DFT results

Within r²SCAN, a Si vacancy with added H near the interface of SiO2 on 4H-SiC(11-20) (distance 2.3 Å from interface 1 into 4H-SiC) (remark: one site in one model; the defect moves or rebonds away from this site; not checked against measurements) is found to have a binding energy (positive if bound) relative to a free H atom (charge -1 before and after) of 4.09 eV.
N on O's site with added H near the interface of amorphous Al2O3 on amorphous In3GaZn2O8 (2.4 Å into the amorphous In3GaZn2O8 from interface 1) was studied in HISS (remark: one site in one model; not checked against measurements), where its binding energy (positive if bound) relative to a free H atom (charge 0 before and after) equals 4.79 eV and its binding energy (positive if bound) relative to a free H atom (Fermi level at the CBM of amorphous In3GaZn2O8) equals 4.54 eV.
Within HISS, an O vacancy with added H near the interface of amorphous Al2O3 on amorphous SiO2 (2.1 Å into the amorphous Al2O3 from interface 1) (remark: one site in one model; an unsure charge correction; a lower structure may be missing; not checked against measurements) is found to have a binding energy (positive if bound) relative to a free H atom (Fermi level at mid-gap of amorphous Al2O3) of 1.96 eV.
a near-interface Si vacancy with added H at Si₃N₄ on Si(001) (z = 3.8 Å into Si, with z = 0 at interface 1) was studied in HSE06 (remark: one site in one model; includes a wider rearrangement of the stack; the passivant doesn't stay bonded at the defect; not checked against measurements), where its binding energy (positive if bound) relative to a free H atom (Fermi level at the VBM of Si) equals 2.91 eV.
Within HSE06, an O vacancy with added H near the interface of SiO₂ on the polar faces of GaN (interface 2, GaN (0001̄) (N face)/amorphous SiO₂, d = 1.4 Å into the SiO₂) (remark: one site in one model; includes a wider rearrangement of the stack; the passivant doesn't stay bonded at the defect; a nearby site is lower; a lower state of another sort isn't counted; not checked against measurements) is found to have a binding energy (positive if bound) relative to a free H atom (charge +2 before and after) of 1.06 eV, a binding energy (positive if bound) relative to a free H atom (Fermi level at the VBM of GaN) of 3.71 eV and a binding energy (positive if bound) relative to a free H atom (Fermi level at mid-gap of GaN) of 2.11 eV.
a Si dangling bond (backed by three N) with added H near the interface of Si3N4 on GaN(1-100) (4.5 Å into the amorphous Si3N4 from interface 1) was studied in r²SCAN (remark: one site in one model; a lower structure may be missing; not checked against measurements), where its binding energy (positive if bound) relative to a free H atom (charge 0 before and after) equals 3.84 eV, its binding energy (positive if bound) relative to a free H atom (Fermi level at the VBM of GaN) equals 2.02 eV, its binding energy (positive if bound) relative to a free H atom (Fermi level at mid-gap of GaN) equals 2.55 eV and its binding energy (positive if bound) relative to a free H atom (Fermi level at the CBM of GaN) equals 3.74 eV.
Within HISS, a •As≡Ga3 dangling bond with an added H, near the interface of HfO₂ on GaAs(110) (1.1-Å depth in GaAs relative to interface 2, where the lower (110) face of GaAs meets HfO₂) (remark: one site in one model; a lower structure may be missing; the passivant doesn't stay bonded at the defect; the defect moves or rebonds away from this site; its depth differs with its charge; not checked against measurements) is found to have a binding energy (positive if bound) relative to a free H atom (charge -1 before and after) of 1.63 eV.
Within HSE06, substitutional Sn on an Ga site with added H near the amorphous HfO₂/amorphous InGaZnO₄ interface (distance from interface 1 into the amorphous InGaZnO₄: 1.2 Å) (remark: one site in one model; includes a wider rearrangement of the stack; an unsure charge correction; not checked against measurements) is found to have a binding energy (positive if bound) relative to a free H atom (charge +1 before and after) of 1.17 eV, a binding energy (positive if bound) relative to a free H atom (Fermi level at the VBM of amorphous InGaZnO4) of 5.54 eV, a binding energy (positive if bound) relative to a free H atom (Fermi level at mid-gap of amorphous InGaZnO4) of 4.23 eV and a binding energy (positive if bound) relative to a free H atom (Fermi level at the CBM of amorphous InGaZnO4) of 2.92 eV.
H-decorated O vacancy near the interface of amorphous Al₂O₃ on amorphous InGa₃Zn₂O₈ (distance from interface 1 into the amorphous Al₂O₃: 5.2 Å) was studied in r²SCAN (remark: one site in one model; a lower structure may be missing; the passivant doesn't stay bonded at the defect; its depth differs with its charge; not checked against measurements), where its binding energy (positive if bound) relative to a free H atom (charge +2 before and after) equals 1.48 eV.
Within HSE06, substitutional C on an O site with added H near the amorphous SiO₂/amorphous InGaZnO₄ interface (distance from interface 2 into the amorphous InGaZnO₄: 2.5 Å) (remark: one site in one model; includes a wider rearrangement of the stack; an unsure charge correction; its depth differs with its charge; not checked against measurements) is found to have a binding energy (positive if bound) relative to a free H atom (charge +3 before and after) of 3.53 eV.
Within HSE06, N substituting for O, with extra H, close to the interface of amorphous Al₂O₃ with bixbyite-type In₂O₃(001) (located in bixbyite-type In₂O₃ at a distance of 2.5 Å from interface 1) (remark: one site in one model; includes a wider rearrangement of the stack; the passivant doesn't stay bonded at the defect; not checked against measurements) is found to have a binding energy (positive if bound) relative to a free H atom (charge +3 before and after) of 2.45 eV.
H-decorated O vacancy near the interface of amorphous ZrO₂ on amorphous Al₂O₃ (distance from interface 1 into the amorphous Al₂O₃: 0.9 Å) was studied in HISS (remark: one site in one model; includes a wider rearrangement of the stack; a lower structure may be missing; the passivant doesn't stay bonded at the defect; a nearby site is lower; a lower state of another sort isn't counted; its depth differs with its charge; not checked against measurements), where its binding energy (positive if bound) relative to a free H atom (Fermi level at the VBM of amorphous ZrO2) equals 5.51 eV and its binding energy (positive if bound) relative to a free H atom (Fermi level at mid-gap of amorphous ZrO2) equals 2.58 eV.
an N dangling bond (backed by three Ga) with added H near the interface of HfO2 on GaN(0001) (1.3 Å into the GaN from interface 2, the N face, (000-1), of GaN against HfO2) was studied in r²SCAN (remark: one site in one model; the defect moves or rebonds away from this site; a lower structure may be missing; not checked against measurements), where its binding energy (positive if bound) relative to a free H atom (Fermi level at the VBM of GaN) equals 3.81 eV.
Within r²SCAN, substitutional N on an O site with added H near the amorphous Al₂O₃/amorphous InGaZnO₄ interface (distance from interface 1 into the amorphous InGaZnO₄: 0.2 Å) (remark: one site in one model; the passivant doesn't stay bonded at the defect; not checked against measurements) is found to have a binding energy (positive if bound) relative to a free H atom (charge +1 before and after) of 3.76 eV.
Within r²SCAN, As on Ga's site with added H near the interface of Al2O3 on cation-terminated In0.5Ga0.5As(001) (9.3 Å inside In₀.₅Ga₀.₅As from interface 2, where its bottom cation-terminated (001) surface meets Al₂O₃) (remark: one site in one model; not checked against measurements) is found to have a binding energy (positive if bound) relative to a free H atom (charge 0 before and after) of 1.91 eV.
Within HSE06, N on Si's site with added H near the interface of SiO2 on Si0.75Ge0.25(001) strained to Si (8.1 Å into the Si0.75Ge0.25 from interface 1) (remark: one site in one model; not checked against measurements) is found to have a binding energy (positive if bound) relative to a free H atom (charge +1 before and after) of 2.22 eV.
Within HISS, a Ga vacancy decorated with H near the interface of an Al₂O₃ overlayer on GaN(0001) (3.4 Å inside GaN from interface 1, Al₂O₃/GaN on the (0001) Ga face) (remark: one site in one model; not checked against measurements) is found to have a binding energy (positive if bound) relative to a free H atom (charge 0 before and after) of 4.93 eV, a binding energy (positive if bound) relative to a free H atom (charge -1 before and after) of 5.18 eV, a binding energy (positive if bound) relative to a free H atom (charge -2 before and after) of 5.11 eV and a binding energy (positive if bound) relative to a free H atom (Fermi level at the CBM of GaN) of 3.12 eV.
Within HSE06, a Ga vacancy with added H near the interface of Si3N4 on the polar faces of Al0.25Ga0.75N (3.2 Å into the Al0.25Ga0.75N from interface 1, the metal face, (0001), of Al0.25Ga0.75N against Si3N4) (remark: one site in one model; a broken-symmetry spin state; not checked against measurements) is found to have a binding energy (positive if bound) relative to a free H atom (charge +1 before and after) of 4.81 eV.
Mg on Ga's site with added H near the interface of pseudomorphic Al0.25Ga0.75N on GaN(0001) (3.7 Å inside GaN from interface 1, Al₀.₂₅Ga₀.₇₅N/GaN on the (0001) Ga face) was studied in r²SCAN (remark: one site in one model; not checked against measurements), where its binding energy (positive if bound) relative to a free H atom (Fermi level at the VBM of GaN) equals 3.38 eV, its binding energy (positive if bound) relative to a free H atom (Fermi level at mid-gap of GaN) equals 2.20 eV and its binding energy (positive if bound) relative to a free H atom (Fermi level at the CBM of GaN) equals 1.02 eV.
Within HISS, substitutional C on an O site with added H near the amorphous Al₂O₃/amorphous InGaZn₄O₇ interface (distance from interface 1 into the amorphous Al₂O₃: 0.3 Å) (remark: one site in one model; includes a wider rearrangement of the stack; its depth differs with its charge; the passivant doesn't stay bonded at the defect; a nearby site is lower; a lower state of another sort isn't counted; an unsure charge correction; not checked against measurements) is found to have a binding energy (positive if bound) relative to a free H atom (Fermi level at the VBM of amorphous InGaZn4O7) of 5.27 eV and a binding energy (positive if bound) relative to a free H atom (Fermi level at mid-gap of amorphous InGaZn4O7) of 3.58 eV.
Within HISS, H at an O vacancy near the interface of amorphous Al₂O₃ with ZnO(112̄0) (distance from interface 1 into the amorphous Al₂O₃: 0.5 Å) (remark: one site in one model; a lower structure may be missing; the passivant doesn't stay bonded at the defect; its depth differs with its charge; not checked against measurements) is found to have a binding energy (positive if bound) relative to a free H atom (Fermi level at the VBM of ZnO) of 5.22 eV and a binding energy (positive if bound) relative to a free H atom (Fermi level at mid-gap of ZnO) of 3.50 eV.
P on Si's site with added H near the interface of SiO2 on Si(001) (2.7 Å into the Si from interface 1) was studied in r²SCAN (remark: one site in one model; includes a wider rearrangement of the stack; not checked against measurements), where its binding energy (positive if bound) relative to a free H atom (charge 0 before and after) equals 3.03 eV, its binding energy (positive if bound) relative to a free H atom (Fermi level at the VBM of Si) equals 2.69 eV, its binding energy (positive if bound) relative to a free H atom (Fermi level at mid-gap of Si) equals 3.03 eV and its binding energy (positive if bound) relative to a free H atom (Fermi level at the CBM of Si) equals 3.03 eV.